First-principles data

Calculations on the reaction N-H* + HfCp(NMe2)3 → N-Hf(C5H5)(NMe2)2* + HNMe2 (HfCp(NMe2)3 = (cyclopentadienyl)tris(dimethylamido)hafnium) at a full inhibitor layer of benzotriazole (bound by benzotriazole + NH2* → C6H4N3* + NH3; 3.4 per nm²), less one molecule per cell, on a-Si$_{3}$N$_{4}$ surface bearing 4.3 NH$_{2}$ groups and 4.3 NH groups per nm² (supercell area 1.16 nm², p$_{gas}$ = 10 Pa) with transition-state theory on r2SCAN+rVV10 (remark: not checked against measurements; its edge-sharing tetrahedra may be unusually reactive; one patch of a glass that a learned potential made; the slab has a lower form; with estimated vibrations) yield an Arrhenius parameter E$_{a}$ for the rate constant from the adsorbed state at 250 °C of 1.71 eV, a log10 of the prefactor of the reaction from the adsorbed state in s⁻¹ at 250 °C of 9.0, a log10 of the surface reaction rate constant relative to the adsorbed state, k in s⁻¹, T = 250 °C of -7.5, a log10 of the back-reaction rate constant in s⁻¹ at 250 °C of 9.5 and a lg of the reactive collision probability at the surface at 250 °C of -18.1.

With transition-state theory on HSE06-D3(BJ)//r2SCAN+rVV10, we obtain for the reaction O-H* + AlMe2(OiPr) → O-AlMe2* + iPrOH (AlMe2(OiPr) = isopropoxodimethylaluminium) on amorphous Al$_{2}$O$_{3}$ surface with an OH density of 7.2 nm⁻² (supercell area 1.11 nm², p$_{gas}$ = 10 Pa) (remark: r2SCAN+rVV10 missed its lab check on sticking probabilities; an unconfirmed saddle; includes a surface proton's move; one patch of a glass that a learned potential made; the slab has a lower form; with estimated vibrations) an Arrhenius parameter E$_{a}$ for the rate constant from the adsorbed state at 250 °C of 0.25 eV, a log10 of the surface reaction rate constant relative to the adsorbed state, k in s⁻¹, T = 250 °C of 11.3 and a log10 of the back-reaction rate constant in s⁻¹ at 250 °C of 12.7.

With transition-state theory on rev-vdW-DF2//r2SCAN+rVV10, we obtain for the reaction MoCl5 → MoCl4* + Cl* at a full inhibitor layer of acetic acid (bound by AcOH + OH* → C2H3O2* + H2O; 6.7 per nm²) on amorphous HfO$_{2}$ surface with an OH density of 6.7 nm⁻² (supercell area 1.19 nm², p$_{gas}$ = 10 Pa) (remark: not checked against measurements; from a constrained structure, not a true saddle; one patch of a glass that a learned potential made; with estimated vibrations) an Arrhenius parameter E$_{a}$ for the rate constant from the adsorbed state at 400 °C of 5.05 eV, a log10 of the surface reaction rate constant relative to the adsorbed state, k in s⁻¹, T = 400 °C of -24.6 and a lg of the reactive collision probability at the surface at 400 °C of -35.3.

Calculations on the reaction MoOCl3* + H2 → MoHOCl2* + HCl on amorphous SiO$_{2}$ with 4.1 OH nm⁻² after the reaction O-H* + MoOCl$_{4}$ → O-MoOCl$_{3}$* + HCl (supercell area 1.45 nm², p$_{gas}$ = 10 Pa) with transition-state theory on HSE06-D3(BJ)//r2SCAN+rVV10 (remark: not checked against measurements; one patch of a glass that a learned potential made; the slab has a lower form) yield an Arrhenius parameter E$_{a}$ for the rate constant from the adsorbed state at 250 °C of 1.27 eV, a log10 of the surface reaction rate constant relative to the adsorbed state, k in s⁻¹, T = 250 °C of -3.2, a log10 of the back-reaction rate constant in s⁻¹ at 250 °C of 4.3, an Arrhenius activation energy for desorption of the gaseous product at 250 °C of 0.33 eV, a base-10 logarithm of the product desorption rate constant in s⁻¹ at 250 °C of 11.5 and a lg of the reactive collision probability at the surface at 250 °C of -15.0.

Calculations on the reaction MoO2Cl2 → MoO2Cl* + Cl* at a full inhibitor layer of HCOOH (bound by HCOOH → CHO2* + ½ H2; 7.2 per nm²), less one molecule per cell, on bare Mo(110) (1.54 nm² cell, gas at 10 Pa) with transition-state theory on rev-vdW-DF2//r2SCAN+rVV10 (remark: not checked against measurements; with estimated vibrations) yield an Arrhenius parameter E$_{a}$ for the rate constant from the adsorbed state at 400 °C of 0.79 eV, a log10 of the surface reaction rate constant relative to the adsorbed state, k in s⁻¹, T = 400 °C of 7.3, a log10 of the back-reaction rate constant in s⁻¹ at 400 °C of 12.6 and a log10 of the forward turnover frequency in s⁻¹ at 400 °C, neglecting the reverse reaction of 4.1.

With transition-state theory on rev-vdW-DF2//r2SCAN+rVV10, we obtain for the reaction [C2H2N3]* + Ru(EtCp)2 → EtCp* + [C2H2N3]Ru(EtCp)* (Ru(EtCp)2 = bis(ethylcyclopentadienyl)ruthenium) at a full inhibitor layer of 1,2,4-triazole (bound by triazole → C2H2N3* + ½ H2; 5.6 per nm²), less one molecule per cell, on clean (100) surface of TiN (supercell area 1.78 nm², p$_{gas}$ = 10 Pa) (remark: not checked against measurements; a lower path may exist; from a constrained structure, not a true saddle; with estimated vibrations) an Arrhenius parameter E$_{a}$ for the rate constant from the adsorbed state at 250 °C of 5.75 eV, a log10 of the surface reaction rate constant relative to the adsorbed state, k in s⁻¹, T = 250 °C of -41.9 and a lg of the reactive collision probability at the surface at 250 °C of -52.8.

Calculations on the reaction [C2H5S]* + MoCl5 → Cl* + [C2H5S]MoCl4 at a full inhibitor layer of ethanethiol (bound by EtSH → C2H5S* + ½ H2; 6.1 per nm²) on bare W(110) (1.48 nm² cell, gas at 10 Pa) with transition-state theory on optB88-vdW//r2SCAN+rVV10 (remark: not checked against measurements; each molecule is taken to wait as the bound ion; the adsorbed precursor is ionized, so this holds only at about one per cell; with estimated vibrations) yield an Arrhenius parameter E$_{a}$ for the rate constant from the adsorbed state at 400 °C of 2.30 eV and a log10 of the surface reaction rate constant relative to the adsorbed state, k in s⁻¹, T = 400 °C of -5.9.

Calculations on the reaction HfCpCl3 → C5H4Cl3Hf* + H* (by C-H scission; HfCpCl3 = trichloro(cyclopentadienyl)hafnium) at a full inhibitor layer of acetylacetone (enol) (bound by Hacac → C5H7O2* + ½ H2; 2.5 per nm²) on Ru (0001), bare (supercell area 1.57 nm², p$_{gas}$ = 10 Pa) with transition-state theory on rev-vdW-DF2//r2SCAN+rVV10 (remark: not checked against measurements; the inhibitors move aside, over an unknown barrier; with estimated vibrations) yield an Arrhenius parameter E$_{a}$ for the rate constant from the adsorbed state at 250 °C of 0.59 eV, a log10 of the surface reaction rate constant relative to the adsorbed state, k in s⁻¹, T = 250 °C of 6.3, a log10 of the back-reaction rate constant in s⁻¹ at 250 °C of 3.7 and a lg of the reactive collision probability at the surface at 250 °C of -6.4.

With transition-state theory on HSE06-D3(BJ)//r2SCAN+rVV10, we obtain for the reaction Ge-H* + SiMe3(NMe2) → Ge-SiMe3* + HNMe2 (SiMe3(NMe2) = (dimethylamino)trimethylsilane) on 2×1-reconstructed Ge(100) with both atoms of each dimer terminated by one H apiece (supercell area 1.28 nm², p$_{gas}$ = 10 Pa) (remark: r2SCAN+rVV10 missed its lab check on sticking probabilities) an Arrhenius parameter E$_{a}$ for the rate constant from the adsorbed state at 250 °C of 0.94 eV, a log10 of the surface reaction rate constant relative to the adsorbed state, k in s⁻¹, T = 250 °C of 1.9, a log10 of the back-reaction rate constant in s⁻¹ at 250 °C of 1.2 and a lg of the reactive collision probability at the surface at 250 °C of -10.3.

Calculations on the reaction Ru(EtCp)2 → C14H17Ru* + H* (by C-H scission; Ru(EtCp)2 = bis(ethylcyclopentadienyl)ruthenium) at a full inhibitor layer of butanethiol (bound by BuSH → C4H9S* + ½ H2; 6.1 per nm²) on Cu (111), bare (supercell area 1.48 nm², p$_{gas}$ = 10 Pa) with transition-state theory on optB88-vdW//r2SCAN+rVV10 (remark: not checked against measurements; a surface atom is drawn up, over an unknown barrier; from a constrained structure, not a true saddle; with estimated vibrations) yield an Arrhenius parameter E$_{a}$ for the rate constant from the adsorbed state at 250 °C of 3.00 eV, a log10 of the surface reaction rate constant relative to the adsorbed state, k in s⁻¹, T = 250 °C of -15.1 and a lg of the reactive collision probability at the surface at 250 °C of -28.1.

Calculations on the reaction Ru(tmm)(CO)3 → Ru(tmm)(CO)2* + CO* (Ru(tmm)(CO)3 = tricarbonyl(trimethylenemethane)ruthenium) at a full inhibitor layer of aniline (bound by aniline → aniline*; 1.8 per nm²), less one molecule per cell, on Pt (111), bare (supercell area 1.67 nm², p$_{gas}$ = 10 Pa) with transition-state theory on r2SCAN+rVV10 (remark: not checked against measurements; with estimated vibrations) yield an Arrhenius parameter E$_{a}$ for the rate constant from the adsorbed state at 250 °C of 0.28 eV, a log10 of the prefactor of the reaction from the adsorbed state in s⁻¹ at 250 °C of 13.1, a log10 of the surface reaction rate constant relative to the adsorbed state, k in s⁻¹, T = 250 °C of 10.4, a log10 of the back-reaction rate constant in s⁻¹ at 250 °C of 7.5 and a log10 of the forward turnover frequency in s⁻¹ at 250 °C, neglecting the reverse reaction of 4.2.